Calculated properties

[RuO₂(C₄H₄O₆)(H₂O)](aq), trigonal bipyramidal, triplet, ligand bound by 1 alcohol O and 1 carboxyl O, protonated at alcohol O and carboxyl O; ligand, in any protonation state: L-tartrate; B3LYP-D4/C-PCM with no outer waters; Ru–O_alcohol distance to the ligand 1.868 angstrom; Ru–O_carboxyl bond distance 1.998 angstrom; length of the terminal Ru–oxo bond 1.711 angstrom; length of the Ru–O(aqua) bond 2.118 angstrom